Computed values

We ran GGA-PBEsol on NiSi (space group Pmmn) and found that its longest Ni–neighbour distance in the first coordination sphere is 2.646 Å.